{"compound": "amorphous Ga-Zn-O with Ga:Zn = 1:5", "system": "Zn atom (bonded to 4 O; 3.87 Å from the defect) at an O vacancy holding one H (charge +1; as H on metal; the missing O was bonded to 4 Zn; nearest metals Zn at 1.9 Å, Zn at 2.0 Å, Zn at 2.0 Å, Zn at 2.4 Å and Zn at 3.1 Å)", "method": "LAK on r2SCAN geometries", "remark": "such values missed their lab check; a learned potential made the glass", "⁶⁷Zn quadrupole coupling C_Q (eQV_zz/h) [MHz]": -14.0}
{"compound": "Pt(111)/w-Al0.67Sc0.33N(0001)/Pt(111) capacitor in short circuit", "system": "8 cation planes thick, ordered alloy with zigzag chains of the rarer cation, fcc Pt strained to fit the film, abrupt single-domain model, polarized from bottom to top, with one added N atom in the layer of cation plane 4 from the bottom, one per 55 Å², neutral cell, planes counted from the interface that the polarization points away from", "method": "r2SCAN+rVV10", "remark": "not checked against measurements", "mean net Bader charge on the cations of cation layer 1 [e]": 2.23, "mean net Bader charge on the cations of cation layer 2 [e]": 2.23, "mean net Bader charge on the cations of cation layer 3 [e]": 2.23, "mean net Bader charge on the cations of cation layer 4 [e]": 2.23, "mean net Bader charge on the cations of cation layer 5 [e]": 2.23, "mean net Bader charge on the cations of cation layer 6 [e]": 2.23}
{"compound": "monoclinic ZrO2, space group P21/c, with Ba on 3.12% and W on 3.12% of cation sites", "system": "zero external stress, random alloy modelled by one Zr30BaWO64 SQS", "method": "LDA", "remark": "not checked against measurements", "tr(ε_∞)/3": 5.42}
{"compound": "cubic Y2O3", "space_group": "Ia-3, cubic", "system": "hydrogen-vacancy pair (H_i–Vac_Y), charge state -2, C1 symmetry", "method": "r2SCAN", "H-O bond distance at the defect site [Å]": 0.975, "H···O distance from the defect H atom to the nearest acceptor it points toward [Å]": 2.25, "total spin moment m_spin [μB]": 0}
{"compound": "AlI3* → AlI2* + I* on Al/Sc-terminated Al3Sc(111) with 2.5 Me-amd per nm²", "system": "2.03 nm² cell, Me-amd: N,N'-dimethylacetamidinate", "method": "harmonic transition-state theory on optB88-vdW//rev-vdW-DF2", "remark": "the same calculation in rev-vdW-DF2 missed its lab check on clean surfaces' barriers; may be too fast, as any rise to the separated fragments isn't counted", "log10 of the reactive sticking coefficient at 300 °C, neglecting site blocking by the layer": 0.0}
{"compound": "zinc-blende InP", "space_group": "F-43m, cubic", "system": "sulfur-carbon pair (SP–CP), charge 0, atom: S with 4 In at 2.63 to 2.75 Å, part of the defect", "method": "r2SCAN ΔSCF", "remark": "such values missed their lab check, which had only other elements; one k-point can split like atoms by about 0.3 eV", "S 2p XPS chemical shift vs. S on the P site (q = +1) [eV]": -0.33, "S 2p BE shift due to initial-state effects, relative to the S-on-P defect at q = +1 [eV]": -0.33, "final-state contribution to the S 2p core-level shift relative to S on the P site in charge state +1 [eV]": 0.00}
{"compound": "Ni(cyclo[CCHCHCHCH])(NO) adsorbed on Al-terminated NiAl(100)", "method": "rev-vdW-DF2", "remark": "an adsorbate's ring lies on the surface, and has nearly left its metal; some starts fell apart, so it may be short-lived", "d(Ni–N) in the adsorbate [Å]": 1.83, "d(Ni–O) in the adsorbate [Å]": 2.21, "d(N–O) in the adsorbate [Å]": 1.48}
{"compound": "amorphous SiO2 with a surface OH density of 4.1 nm⁻²", "system": "Cl atom (bonded to Nb; Cl-Nb 2.26 Å) of intact adsorbed NbCl5, adsorbed at a surface density of 0.69 × 10¹⁴ per cm²", "method": "r2SCAN ΔSCF on r2SCAN+rVV10 geometries", "remark": "not checked against measurements; one small patch, and a learned potential made the glass; the surface is metastable, as it has a lower form", "ΔBE Cl 2p3/2 vs. gaseous NbCl5 reference averaged over 5 Cl atoms bonded to Nb [eV]": -0.78, "initial-state term of the Cl 2p3/2 core-level binding-energy shift relative to Cl with an Nb neighbour in gaseous NbCl5, averaged over 5 such atoms [eV]": -0.14, "ΔE_FS(Cl 2p3/2) relative to the mean over 5 Cl atoms bonded to Nb in gaseous NbCl5 [eV]": -0.64}